Calculated properties

gallium nitride (GaN), Ga vacancy paired with a substitutional Al impurity at the Ga site, net spin moment: 1 μB for charge -2, 0 μB for charge -3 | DD-r²SCAN (remark: from an extrapolated curve; such barriers missed their lab check, and real ones can be far lower) | classical hole-capture energy barrier from the crossing of the configuration-coordinate curves, initial charge -3: 1.91 eV
diamond cubic Si (Fd-3m), S on Si's site next to Se on Si's site, net spin 1 μB at charge +1 and 0 μB at charge 0 | DD-r²SCAN (remark: depends on the cell's size; from an extrapolated curve; such barriers missed their lab check, and real ones can be far lower) | classical barrier for electron capture at charge state +1 (configuration-coordinate diagram): 0.72 eV
HZO (HfZrO4) (Pc, #7), Hf vacancy, net spin moment: 0 μB for charge 0, 1 μB for charge -1 | r²SCAN (remark: the same atoms are lower as another defect; a lower electronic state was found; the carrier changes its orbital on the way; one vibration describes it poorly; the host also self-traps holes; such barriers missed their lab check, and real ones can be far lower) | classical hole-capture energy barrier from the crossing of the configuration-coordinate curves, initial charge -1: 0.45 eV
α-Al2O3 (R-3c), Zn on Al's site next to interstitial H, net spin 2 μB at charge +2 and 1 μB at charge +1 | DD-r²SCAN (remark: it has rearranged away from the named sites; one vibration describes it poorly; the carrier changes its orbital on the way; from an extrapolated curve; such barriers missed their lab check, and real ones can be far lower) | classical hole-capture energy barrier from the crossing of the configuration-coordinate curves, initial charge +1: 0.02 eV
sinoite (disilicon dinitride oxide), substitutional P impurity at the Si site, spin-polarized, total moment 1 μB at charge state -2 and 0 μB at charge state -3, not the lowest-energy structure but a metastable one at charge state -2 | HISS (remark: it has rearranged away from the named sites; one charge is never the lowest (negative U); such barriers missed their lab check, and real ones can be far lower) | classical barrier for electron capture at charge state -2 (configuration-coordinate diagram): 0.00 eV | Marcus activation energy for electron capture by the defect in charge state -2: 0.00 eV
bixbyite indium(III) oxide, In vacancy paired with a substitutional N impurity at the O site, 6-fold O-coordinated In site, mean distance 2.19 Å, total magnetic moment 1 μB for q = +3 and 0 μB for q = +2 | r²SCAN (remark: it has rearranged away from the named sites; one charge is never the lowest (negative U); the same atoms are lower as another defect; one charge would lose its carrier to a band; the host also self-traps holes; such barriers missed their lab check, and real ones can be far lower) | classical hole-capture energy barrier from the crossing of the configuration-coordinate curves, initial charge +2: 0.36 eV
β-silicon nitride, substitutional P impurity at the Si site paired with a substitutional P impurity at the Si site, spin-polarized, total moment 1 μB at charge state +1 and 0 μB at charge state 0, not the lowest-energy structure but a metastable one at charge state 0 | r²SCAN (remark: one charge is never the lowest (negative U); from an extrapolated curve; such barriers missed their lab check, and real ones can be far lower) | classical hole-capture energy barrier from the crossing of the configuration-coordinate curves, initial charge 0: 0.30 eV
4H-silicon carbide, H interstitial paired with a substitutional Cl impurity at the C site, C(h) site, total magnetization 1 μ_B (q = +1) and 0 μ_B (q = 0), metastable structure at q = +1 | HSE06 (remark: such barriers missed their lab check, and real ones can be far lower) | classical barrier for electron capture at charge state +1 (configuration-coordinate diagram): 0.13 eV | Marcus activation energy for electron capture by the defect in charge state +1: 0.03 eV
zinc oxide (ZnO), substitutional Te impurity at the O site, net spin moment: 1 μB for charge +1, 0 μB for charge 0 | HSE06 (remark: from an extrapolated curve; such barriers missed their lab check, and real ones can be far lower) | classical hole-capture energy barrier from the crossing of the configuration-coordinate curves, initial charge 0: 0.04 eV
gallium phosphide (GaP), P vacancy, net spin moment: 1 μB for charge 0, 0 μB for charge -1 | HISS (remark: one charge is never the lowest (negative U); one vibration describes it poorly; such barriers missed their lab check, and real ones can be far lower) | classical barrier for electron capture at charge state 0 (configuration-coordinate diagram): 0.18 eV | Marcus activation energy for electron capture by the defect in charge state 0: 0.05 eV
monoclinic hafnia (P2_1/c, #14), O vacancy paired with a substitutional Lu impurity at the Hf site, 3-fold Hf-coordinated O site, mean distance 2.08 Å, total magnetic moment 0 μB for q = -1 and 1 μB for q = -2 | r²SCAN (remark: the pair isn't bound at some charges; one charge would lose its carrier to a band; such barriers missed their lab check, and real ones can be far lower) | classical barrier for electron capture at charge state -1 (configuration-coordinate diagram): 0.25 eV
C (Fd-3m), Se on C's site, net spin 1 μB at charge -1 and 0 μB at charge -2, in a metastable form at charge -1 | HSE06 (remark: such barriers missed their lab check, and real ones can be far lower) | classical barrier for electron capture at charge state -1 (configuration-coordinate diagram): 0.09 eV | Marcus activation energy for electron capture by the defect in charge state -1: 0.05 eV
bixbyite yttria, substitutional N impurity at the O site, spin-polarized, total moment 1 μB at charge state +4 and 2 μB at charge state +3, not the lowest-energy structure but a metastable one at charge state +3 | DD-r²SCAN (remark: it has rearranged away from the named sites; one charge is never the lowest (negative U); the host also self-traps holes; such barriers missed their lab check, and real ones can be far lower) | classical hole-capture energy barrier from the crossing of the configuration-coordinate curves, initial charge +3: 1.55 eV | Marcus hole-capture barrier, q = +3: 1.29 eV
gallium arsenide (GaAs), H interstitial paired with a substitutional Cu impurity at the Ga site, net spin moment: 1 μB for charge 0, 0 μB for charge -1 | r²SCAN (remark: depends on the cell's size; such barriers missed their lab check, and real ones can be far lower) | classical barrier for electron capture at charge state 0 (configuration-coordinate diagram): 1.54 eV | Marcus hole-capture barrier, q = -1: 0.04 eV
hexagonal lanthana, substitutional C impurity at the La site, net spin moment: 2 μB for charge +3, 1 μB for charge +2 | HISS (remark: the same atoms are lower as another defect; the host also self-traps holes; such barriers missed their lab check, and real ones can be far lower) | classical hole-capture energy barrier from the crossing of the configuration-coordinate curves, initial charge +2: 0.01 eV | Marcus hole-capture barrier, q = +2: 0.01 eV
alpha-quartz silica (P3_221, #154), Si vacancy paired with a substitutional P impurity at the Si site, net spin moment: 0 μB for charge -1, 1 μB for charge -2 | HISS (remark: a lower electronic state was found; one charge is never the lowest (negative U); one vibration describes it poorly; such barriers missed their lab check, and real ones can be far lower) | classical barrier for electron capture at charge state -1 (configuration-coordinate diagram): 0.21 eV
aluminum nitride (AlN), substitutional Re impurity at the Al site, net spin moment: 1 μB for charge +1, 0 μB for charge 0 | DD-r²SCAN (remark: such barriers missed their lab check, and real ones can be far lower) | classical barrier for electron capture at charge state +1 (configuration-coordinate diagram): 2.23 eV | Marcus activation energy for electron capture by the defect in charge state +1: 1.53 eV
beta-Ga2O3 (C2/m), Ti on Ga's site next to a vacancy of O, on the Ga site with 6 O neighbours at a mean 2.00 Å and the O site with 4 Ga neighbours at a mean 2.01 Å, net spin 0 μB at charge +3 and 1 μB at charge +2 | HISS (remark: one charge is never the lowest (negative U); the pair isn't bound at some charges; the host also self-traps holes; such barriers missed their lab check, and real ones can be far lower) | classical hole-capture energy barrier from the crossing of the configuration-coordinate curves, initial charge +2: 0.88 eV | Marcus hole-capture barrier, q = +2: 0.75 eV
argutite (germania), substitutional Os impurity at the Ge site, net spin moment: 2 μB for charge 0, 1 μB for charge -1 | r²SCAN (remark: one charge would lose its carrier to a band; such barriers missed their lab check, and real ones can be far lower) | classical barrier for electron capture at charge state 0 (configuration-coordinate diagram): 0.47 eV | Marcus activation energy for electron capture by the defect in charge state 0: 0.46 eV | classical hole-capture energy barrier from the crossing of the configuration-coordinate curves, initial charge -1: 1.85 eV | Marcus hole-capture barrier, q = -1: 2.16 eV